Calculated properties

Formula & Case & Method & Remark & Change in oxygen K-edge X-ray absorption onset energy from that of the same atom without the defect [eV] & O K-edge XANES centroid shift (same atom, with defect minus without) [eV] \\
\hline
gallium zinc oxide (amorphous, 2 Ga per 1 Zn) & O atom (neighbours Ga at 1.84 Å (which has 4 O), Ga at 1.87 Å (4 O), Zn at 2.06 Å (2 O); 3.32 Å from the defect) at an O vacancy (charge 0; the missing O was bonded to 2 Ga and 2 Zn; nearest metals Zn at 1.6 Å, Zn at 1.6 Å, Ga at 1.9 Å, Ga at 2.5 Å and Ga at 3.5 Å) & r2SCAN with half a core hole & such values missed their lab check; a learned potential made the glass & -0.61 & -0.16 \\
amorphous 4:1:1 indium-gallium-zinc oxide & O atom (neighbours Ga at 1.85 Å (which has 4 O), In at 2.06 Å (5 O), In at 2.14 Å (5 O); 2.33 Å from the defect) at an O vacancy (charge +2; the missing O was bonded to 2 In and 1 Ga; nearest metals In at 2.5 Å, Ga at 2.6 Å, In at 2.6 Å, In at 3.2 Å and In at 3.5 Å) & LAK with a full core hole on r2SCAN geometries & such values missed their lab check; a learned potential made the glass & 0.10 & -0.33 \\
indium zinc oxide (amorphous, 1 In per 2 Zn) & O atom (neighbours Zn at 2.00 Å (which has 3 O), Zn at 2.02 Å (4 O), In at 2.11 Å (4 O), In at 2.31 Å (6 O); 2.66 Å from the defect) at an O vacancy (charge 0; the missing O was bonded to 2 In and 2 Zn; nearest metals In at 1.8 Å, Zn at 1.8 Å, Zn at 2.5 Å, In at 2.7 Å and Zn at 3.1 Å) & r2SCAN with a full core hole & such values missed their lab check; a learned potential made the glass & -0.42 & -0.20 \\
amorphous InGaZnO4 of low density (5.53 g/cm³) & O atom (neighbours In at 2.10 Å (which has 5 O), In at 2.17 Å (5 O), In at 2.26 Å (6 O), In at 2.35 Å (6 O); 2.31 Å from the defect) at an O vacancy (charge +2; the missing O was bonded to 2 In and 2 Ga; nearest metals In at 2.3 Å, Ga at 2.5 Å, In at 2.6 Å, Ga at 3.0 Å and Ga at 3.3 Å) & r2SCAN with a full core hole & such values missed their lab check; a learned potential made the glass & -0.34 & -0.47 \\
indium gallium oxide (amorphous, 1 In per 5 Ga) & O atom (of a hydroxyl; neighbours Ga at 2.00 Å (which has 5 O), In at 2.22 Å (6 O), In at 2.32 Å (5 O); H at 0.991 Å; 0.99 Å from the defect) at interstitial H (charge +1; as a hydroxyl; nearest metals Ga at 2.5 Å, Ga at 2.6 Å, In at 2.8 Å, Ga at 2.8 Å and In at 2.9 Å) & LAK with a full core hole on r2SCAN geometries & such values missed their lab check; a learned potential made the glass & 2.20 & 1.10 \\
amorphous 2:2:1 indium-gallium-zinc oxide & O atom (of a hydroxyl; neighbours In at 2.09 Å (which has 5 O), In at 2.28 Å (6 O); H at 0.977 Å; 0.98 Å from the defect) at interstitial H (charge +1; as a hydroxyl; nearest metals In at 2.4 Å, In at 2.6 Å, Ga at 2.7 Å, In at 3.1 Å and In at 3.3 Å) & r2SCAN with half a core hole & such values missed their lab check; a learned potential made the glass; includes a lasting rearrangement of the glass & 1.47 & 1.53 \\
amorphous 2:3:1 indium-gallium-zinc oxide & O atom (of a hydroxyl; neighbours In at 2.18 Å (which has 6 O), In at 2.35 Å (6 O), In at 2.36 Å (6 O); H at 0.974 Å; 0.97 Å from the defect) at interstitial H (charge +1; as a hydroxyl; nearest metals In at 2.7 Å, In at 2.8 Å, In at 2.9 Å, In at 2.9 Å and In at 3.0 Å) & r2SCAN with a full core hole & such values missed their lab check; a learned potential made the glass & 2.33 & 1.06 \\
amorphous Ga-Zn oxide (Ga:Zn = 1:1) & O atom (neighbours Ga at 1.91 Å (which has 4 O), Zn at 1.92 Å (4 O), Zn at 1.98 Å (4 O), Zn at 2.17 Å (4 O); 3.84 Å from the defect) at an O vacancy (charge 0; the missing O was bonded to 2 Ga and 1 Zn; nearest metals Ga at 1.5 Å, Ga at 1.7 Å, Ga at 3.5 Å, Ga at 3.6 Å and Zn at 3.6 Å) & r2SCAN with a full core hole & such values missed their lab check; a learned potential made the glass; includes a lasting rearrangement of the glass & 0.60 & -0.02 \\